DFT results

formula, symmetry, case, theory, remark, result
Ti5Cu3Ru2, P3m1, -, r²SCAN, -, formation energy 0.08 eV per atom
tetrataenite (NiFe), -, -, HSE06, -, calculated band gap 0.00 eV
InCu₂BTe₄, I-4, -, TASK, doubtful, mean electron effective mass 0.41 electron masses
Pd₆FeHf, P4/mmm, -, HSE12s, -, density of states within about 0.2 eV of the Fermi level 0.174 states/eV per atom; spin polarisation near the Fermi level 8.91 %; largest spin moment on one atom 4.095 μB
HfFeMnSi₂, I-4m2, -, PBEsol, -, volume 13.6 Å³ per atom
TaSiC2, P-4m2, -, HSE06, -, density of states within about 0.2 eV of the Fermi level 0.389 states/eV per atom; mean Fermi velocity 4.955 10⁵ m/s
NbPdSi, Pnma, +1% biaxial strain in the (001) plane, PET-OMAD-S (machine-learned potential), -, "energy relative to the unstrained cell 2.811 meV/atom; mean in-plane stress, positive in tension 2.995 GPa"
Sn₄C₂AsSe, P-6m2, -, MACE-MPA-0 (machine-learned potential), -, shear modulus (Hill average) 30.17 GPa; Young's modulus (Hill average) 81.82 GPa; elastic constant C11 129.0 GPa; elastic constant C12 81.23 GPa; elastic constant C13 70.62 GPa; elastic constant C33 148.9 GPa
BiLaO₂Te, P2₁/m, -, r²SCAN, -, onset of strong absorption (10 per μm) 2.731 eV; reflectance at 589 nm 27.97 %; refractive index at 589 nm 3.245; extinction coefficient at 589 nm 0.002; refractive index at 193 nm 1.767; extinction coefficient at 193 nm 1.528
Be₄MgSSe₄, R3m, +2% biaxial strain parallel to (10-10), PET-OMAD-S (machine-learned potential), -, "energy relative to the unstrained cell 6.468 meV/atom; mean in-plane stress, positive in tension 2.828 GPa"
AmOCl, P4/nmm, +0.75% [110] uniaxial strain, PBEsol+SOC, doubtful, density of states within about 0.2 eV of the Fermi level 1.558 states/eV per atom
Cs₂Te₃, Cmc2₁, -, r²SCAN, -, hole mass (harmonic mean over directions) 1.253 m_e
Fe2Co5Ni5, C2/m, -, EAM (force field), without LO-TO splitting, highest zone-center phonon frequency 314 cm⁻¹
Zr₃CdO, Cmcm, -, r²SCAN, -, volume 18.2 Å³ per atom
ordered Al₀.₂₅Ga₀.₇₅SnSe, Pm, -, BEEF-vdW, doubtful: it includes the strain energy of another functional's geometry, formation energy -0.24 eV per atom
SeOCl₂, P2₁/m, -, r2SCAN+D3(BJ), doubtful: two programs disagree under rev-vdW-DF2, volume 24.5 Å³ per atom